First-principles data

| Crystal | Symmetry | System | Theory | Result |
|---|---|---|---|---|
| Na4InBr5 | I4/m | - | DFT (PBEsol) | bulk modulus K 21 GPa |
| LiSrP (11-20) surface | P63/mmc, No. 194 | film 6.5 angstroms in thickness | GW (G0W0@r2SCAN) | theoretical Eg 1.77 eV |